Crystal, Symmetry, Case, Functional, E_surf [J/m2]
Sr2Ca3Ag2, C2/m, "(001) surface, ending in half a plane of Ca over Sr", r2SCAN meta-GGA, 0.52
CsCl-type GdCu, -, "(111) surface, terminated by a half layer of Cu, with Gd beneath", r2SCAN meta-GGA, 1.23